DFT results

Crystal; Space group; System; Theory; Remark; Result
amorphous indium gallium zinc oxide with an atomic ratio of In:Ga:Zn = 2:1:3; -; "O atom (bonded to 2 In and 2 Zn; to 1 In and 2 Zn without the defect; 3.39 Å from the defect) at interstitial H (charge +1; as a hydroxyl; nearest metals Zn at 2.3 Å, Zn at 2.3 Å, Zn at 2.7 Å, Zn at 2.7 Å and Ga at 2.8 Å)"; r2SCAN meta-GGA; "not checked against measurements; a learned potential made the glass; without the cell's charged background, about 0.2 eV higher per unit of positive charge; with the core hole its sign may differ"; "O 1s binding energy shift without final-state effects, relative to the O average in the defect-free film 0.12 eV; defect-induced initial-state shift in the O 1s binding energy of the same atom 0.00 eV"
CaPt5; P6/mmm; -; RPBE + Boltzmann transport; the same calculation in r2SCAN missed its lab check; "ρa(673 K), phonon-limited 52.8 μΩ·cm; phonon-limited electrical resistivity along c at 673 K 36.5 μΩ·cm; average electrical resistivity over crystal directions at 673 K, phonon scattering only 46.0 μΩ·cm"
3C-SiC (F-43m) with In on 1.56% of the C sites (7.6×10²⁰ cm⁻³); -; periodic array of neutral dopants, at the undoped r2SCAN lattice, no spin-orbit coupling; LAK on r²SCAN geometries; not checked against measurements; "ΔEV on doping (host-core aligned) -0.112 eV; VBM spectral weight 88 %; In character at the top of the valence band 0.6 %; VBM exchange splitting ΔEex (minority − majority) 0.009 eV; shift of the conduction band minimum on doping, referenced to the host atomic cores -0.015 eV; Bloch character retained by the conduction band edge 96 %"
amorphous In-Ga-Zn oxide (In:Ga:Zn = 3:1:2); -; "In atom (bonded to 4 O and 1 H; to 5 O without the defect; 2.16 Å from the defect) at an O vacancy holding one H (charge +1; as H on metal; the missing O was bonded to 2 In and 1 Ga; nearest metals Ga at 1.8 Å, In at 2.2 Å, In at 2.4 Å, Ga at 3.4 Å and Zn at 3.5 Å)"; HSE06 on r²SCAN geometries; "such values missed their lab check, which had only other elements; a learned potential made the glass; the sign means little, as η is near 1"; ¹¹⁵In NMR quadrupolar coupling parameter C_Q 144 MHz
SiH3SiH2SiH2 adsorbed on Co/Si-terminated CoSi(100); -; -; rev-vdW-DF2; "an adsorbate has partly split; some starts fell apart, so it may be short-lived"; "nearest surface Co distance from adsorbate Si 2.25 angstrom; d_min(Si_ads-Si_surf) 2.42 angstrom; nearest surface Co distance from adsorbate H 1.52 angstrom; r_max(Si–H), adsorbate-internal bonds 1.90 angstrom; maximum Si–Si bond distance in the adsorbate 2.72 angstrom"
Si(111) whose top-layer Si atoms each carry one H; -; etch step (*Si)SiH2Cl + H(g) → *Si• + SiH3Cl(g) (H• breaking the last Si-Si back bond), lateral cell area of 1.15 nm²; HSE06-D3(BJ)//r²SCAN+rVV10 with a ωB97M-V cluster correction; "r2SCAN+rVV10 missed its lab check on barriers; no saddle was found; semilocal DFT tends to lower or remove radicals' barriers"; overall barrier including desorption (largest rise from any state to a later one) 0.33 eV
conversion of HF and GeHF2(SiH3) to GeF3(SiH3) and H2 in an aqueous medium; -; in pure water, 1 M undissociated molecules, continuum solvation only; ωB97M-V/SMD//B3LYP-D4; "checked against only a few measurements; the continuum hydrates HF too weakly"; "reaction Gibbs energy ΔrG at 25 °C -42.7 kJ mol⁻¹; Eel(products) − Eel(reactants) -38.9 kJ mol⁻¹"
anatase TiO2 with 3 Ti replaced by Te in a supercell of 8 formula units; -; single SQS, zero stress, space group P1, ideal anatase axes with a ≤ b; r²SCAN+rVV10; "this method missed its lab check; the anatase cell is partly reconstructed; the cell is polar, so this may be a frozen ferroelectric's response"; "soft-mode frequency ωs in the a direction 193 1/cm; b-axis soft-mode frequency 196 1/cm; soft-mode frequency (E ∥ c) 53 1/cm; soft-mode fraction of the ionic dielectric constant along a 0.07; Δε_soft/ε_ion along b 0.11; soft-mode dielectric strength normalised to the sum over all polar phonons (E ∥ c) 0.25"
calcium-doped wurtzite ZnO (8.33% of cation sites); -; (0001) film, εxx = εyy = +2%, single SQS cell (Zn44Ca4O48); r²SCAN+rVV10; -; "mass density 5.381 g/cm3; effective polar phonon frequency perpendicular to c 389 1/cm; effective polar phonon frequency along c 340 1/cm"
wurtzite-phase Al0.67Sc0.33N(0001) layer between two platinum (111) contacts held at the same potential; -; 8 cation planes thick, ordered alloy with zigzag chains of the rarer cation, fcc Pt strained to fit the film, abrupt single-domain model, with Al in place of all the outermost cations at its top interface, polarized toward the top interface; RPBE on r²SCAN+rVV10 geometries; not checked against measurements; out-of-plane E-field in the film (negative if depolarizing) 0.9 MV/cm
gaseous ClF3⁺; -; doublet, cation of: chlorine trifluoride; ωB97X-D3(BJ); -; "harm. freq. (mode 1/6, ascending) 268 1/cm; harm. freq. (mode 2/6, ascending) 375 1/cm; harm. freq. (mode 3/6, ascending) 475 1/cm; harm. freq. (mode 4/6, ascending) 656 1/cm; harm. freq. (mode 5/6, ascending) 760 1/cm; harm. freq. (mode 6/6, ascending) 875 1/cm"
amorphous SiO2 with 4.1 OH per 100 Å² of surface; -; "bis(cyclopentadienyl)ruthenium adsorbed on a full inhibitor layer of trimethoxy(propyl)silane (bound by Si(nPr)(OMe)3 + H* → SiC5H13O2* + CH4O; 2.8 per nm²), less one molecule per cell,, surface cell area 1.45 nm², p = 10 Pa"; transition-state theory on optB88-vdW//r²SCAN+rVV10; "not checked against measurements; one patch of a glass that a learned potential made; the slab has a lower form; with estimated vibrations"; log₁₀ of the equilibrium fractional surface coverage of the undissociated molecule at 250 °C, reactions excluded -3.9
In-Ga-O in the amorphous phase (In:Ga at. ratio 1:5); -; "O atom (bonded to 2 In and 2 Ga; 3.34 Å from the defect) at interstitial H (charge -1; as a hydroxyl; nearest metals Ga at 2.5 Å, In at 2.5 Å, Ga at 2.5 Å, Ga at 2.8 Å and In at 2.9 Å)"; r2SCAN meta-GGA; "not checked against measurements; a learned potential made the glass; metals trap two of the electrons, and in HSE06 such forms are almost never as stable as charge +1; without the cell's charged background, about 0.2 eV higher per unit of positive charge; with the core hole its sign may differ"; "O 1s binding energy shift without final-state effects, relative to the O average in the defect-free film 0.24 eV; defect-induced initial-state shift in the O 1s binding energy of the same atom 0.06 eV"
AlN(10-10) (clean surface); -; "surface Al atom (bonded to 3 N, and to O of the adsorbate; level with the adsorbate-free surface's top heavy atom) beside intact adsorbed HCOOH, surface concentration Γ = 1.08 nm⁻²"; PBEsol ΔSCF on r²SCAN+rVV10 geometries; "its lab check passed, but had no case like this; at best metastable, as a reacted form is lower"; Al 2p3/2 BE shift from the substrate signal 0.50 eV
aqueous ligand substitution [CrF3(H2O)3] + F⁻ → [CrF4(H2O)2]⁻ + H2O; -; -; ωB97M-V/C-PCM//B3LYP-D4 with no outer waters; "the same calculation in ωB97M-V/SMD missed its lab check; a structure keeps a stray imaginary mode"; log K for binding at 25 °C 16.0
Ge(001)-(2×1):H at an in-plane strain of −1.5%; -; "reaction H* + H* → H2(g) (recombinative desorption; both atoms leave one Ge atom) with both atoms from the first of two neighbouring top atoms that aren't dimerised (GeH-H and GeH-H), 2.48 nm² slab cell"; r²SCAN+rVV10; "not checked against measurements; includes a rearrangement after desorption"; desorption energy of the gaseous product -0.15 eV
amorphous In-Ga oxide (In:Ga = 1:2); -; "O atom (neighbours In at 2.08 Å (which has 5 O), In at 2.13 Å (4 O), In at 2.23 Å (6 O); 3.17 Å from the defect) at an O vacancy (charge +1; the missing O was bonded to 1 In and 2 Ga; nearest metals Ga at 1.7 Å, In at 2.1 Å, Ga at 2.5 Å, In at 3.1 Å and Ga at 3.6 Å)"; r2SCAN meta-GGA; "a learned potential made the glass; this form is never the stable one in HSE06"; "s-orbital spin population in the atom's PAW sphere 0.003 electrons; p-electron spin moment of the atom within its PAW sphere 0.047 electrons"
O-vacancy defect in amorphous Ga2O3; -; structure 7, 180 atoms per cell, EF = EC, μ = ½E(O2); HSE06 hybrid DFT; "a learned potential made the glass; not checked against measurements"; formation energy E^f[X^q] of the lowest-energy site, q = +2 3.26 eV
Al adatom on free-standing phosphorene; -; -; HSE06 hybrid DFT; such sites, shapes and spins missed their lab check; "total magnetic moment (spin only) in charge state +1 0.0 Bohr magnetons; minimum Al–P distance for defect charge +1 2.62 angstrom; h_Al above the outer atomic plane (q = +1) 1.81 angstrom; q_Bader(Al), charge state +1 0.89 e; total magnetic moment (spin only) in charge state 0 1 Bohr magnetons; minimum Al–P distance for defect charge 0 2.32 angstrom"
a single Cu adatom on Cu(111) with Si in a quarter of its top layer; -; -; r²SCAN+rVV10; "this method missed its lab check on metal adatoms; the added element's arrangement is assumed"; adsorption energy relative to the free atom (negative = bound) -3.078 eV
step in which adsorbed Al(C2H5)3Cl and adsorbed ScCl2 react to give adsorbed Al(C2H5)2Cl and adsorbed Sc(C2H5)Cl2 on Al/Sc-terminated Al3Sc(111); -; -; harmonic transition-state theory on RPBE//rev-vdW-DF2; "the saddle is only one stage's, and another may be higher; DFT didn't follow the whole path"; "log10 of the forward rate constant in site⁻¹ s⁻¹ at 200 °C and unit coverages 9.5; log10 of the forward rate constant in site⁻¹ s⁻¹ at 300 °C and unit coverages 10.0; log10 of the forward rate constant in site⁻¹ s⁻¹ at 400 °C and unit coverages 10.4; log10 of the reverse rate coefficient in s⁻¹ per surface site at 300 °C, for unit coverages of the reacting species 5.1"
a-Nb2O5; -; one Ar atom, energetically preferred site in one glass model, centered 2.98 Å from the nearest atom of the unperturbed network, closest approach Ar–O at 3.15 Å, guest at rest; r²SCAN+rVV10; "a learned potential made the glass; bonds of the glass change"; "Bader charge on Ar 0.00 e; maximum displacement magnitude among the glass matrix atoms 0.47 angstrom; glass deformation energy E_def 0.02 eV"
AlCl2 adsorbed on Ni(111); -; -; rev-vdW-DF2; some starts fell apart, so it may be short-lived; "q_Bader(ads) 0.55 e; adsorbate-induced work function change, one adsorbate per 0.85 nm² 0.41 eV; highest adsorbate normal-mode frequency (harmonic approximation) 537 1/cm"
Cu2O(100) with bridging OH at an areal density of 5.6/nm², standing in for copper's native oxide; -; reaction O-H* + SiMe2(NMe2)2 → O-SiMe2(NMe2)* + HNMe2 (SiMe2(NMe2)2 = bis(dimethylamino)dimethylsilane), lateral cell area: 1.43 nm²; HSE06-D3(BJ)//r²SCAN+rVV10; not checked against measurements; "energy of the adsorbed products relative to the separated reactants -1.81 eV; reaction energy from the separated reactants to the separated products -1.33 eV; desorption energy of the gaseous by-product 0.48 eV"
Rh (rhodium); Fm-3m, no. 225; In_Rh; PBEsol + defect scattering theory; -; residual resistivity per atomic percent in the dilute limit 3.22 μΩ cm per at.%
an adlayer of C2H5 on Ru(0001); -; 1.02 nm² cell; rev-vdW-DF2; "at best metastable in rev-vdW-DF2; a forced packing, past saturation"; "work function at a coverage of 9.8 per nm² 3.60 eV; mean net charge per adsorbate from Bader analysis, coverage 9.8 per nm² -0.26 e; work function at a coverage of 10.8 per nm² 3.82 eV; mean net charge per adsorbate from Bader analysis, coverage 10.8 per nm² -0.25 e"
clean (100)-oriented TiN surface; -; "reaction RuO4 → RuO4* (between the inhibitors) at a full inhibitor layer of acetylacetone (enol) (bound by Hacac → C5H7O2* + ½ H2; 3.4 per nm²), surface cell area 1.78 nm², p = 10 Pa"; transition-state theory on r²SCAN+rVV10; "not checked against measurements; each molecule is taken to wait as the bound ion; from a constrained structure, not a true saddle; other bonds change too; the top may be a constrained point on the way into the layer; with estimated vibrations"; log10 of the reverse rate constant in s⁻¹ at 250 °C -14.6
Ga-doped tetragonal (P42/nmc) Hf0.5Zr0.5O2 with Ga on 6.25% of cation sites and compensating vacancies on 1.56% of O sites; -; +1% biaxial strain relative to the polar phase's (111) plane, lowest-energy orientation for this phase, one Hf15Zr15Ga2O63 SQS cell; r²SCAN+rVV10; the tetragonal cell is distorted, and is tetragonal only on average; "effective coordination of Ga atoms 4.0; average length of bonds to Ga 1.897 angstrom; effective coordination of Hf atoms 6.4; average length of bonds to Hf 2.125 angstrom; effective coordination of Zr atoms 6.5; average length of bonds to Zr 2.145 angstrom"
W(110)/a-HfO2/W(110) stack with 6.2 additional O atoms per nm²; -; IF2; r2SCAN meta-GGA; "one small model of the interface; the same calculation in HSE06 failed its lab check"; barrier for electron emission from the metal Fermi level to the oxide conduction band edge 1.00 eV
interstitial O at the Al3Sc(111)/N-terminated WC-type TaN(0001) interface; -; interfacial solute density of one atom per 0.87 nm², 1:4 surface cells in coincidence at 0°, TaN side strained by -1.6% and -1.6%; r2SCAN meta-GGA; "this method missed its lab check; an idealized interface, with no sites tried inside the TaN; the fracture surfaces are metastable; the conductor would break within itself first"; "Rice-Wang change in cleavage work per impurity atom (negative when embrittling), impurity left on the Al3Sc side of the cleaved interface -0.50 eV; solute-induced change in the work of separation per unit area, with the solute left on the Al3Sc fracture surface -0.09 J m-2"
aqueous reaction H2O2 + H14Si9 (SMILES [SiH2]1[SiH]2[SiH2][SiH]3[SiH2][SiH]1[SiH2][SiH]3[SiH2]2) → H2O + H14OSi9 (SMILES O[Si]12[SiH2][SiH]3[SiH2][SiH]([SiH2][SiH]1[SiH2]3)[SiH2]2); -; in pure water, 1 M undissociated molecules, continuum solvation only; PBE0-D3(BJ)/SMD//B3LYP-D4; checked against only a few measurements; reaction Gibbs energy ΔrG at 25 °C -389.0 kJ mol⁻¹
monoclinic ZrO2(-111) hydroxylated to 4.5 bridged OH groups/nm²; -; "C atom (in C9H17N2O3Zr; bonded to H, 2 C and Zr; C-C 1.39 to 1.41 Å, C-Zr 2.55 Å) of the adsorbed product of the step O-Zr(C5H5)(NMe2)2* + O3 → O-Zr(NMe2)2(C5H5O3)* (earlier: ZrCp(NMe2)3 binds at O-H and loses NMe2 as HNMe2), surface concentration Γ = 0.75 nm⁻²"; r²SCAN on r²SCAN+rVV10 geometries; the product may have lower forms; "C Bader charge (ground state) -0.20 e; Bader charge on C in the core-hole state, including the charge of the hole -1.26 e; Bader electrons gained by the adsorbate upon core-hole creation (overestimates the charge transfer) 0.20"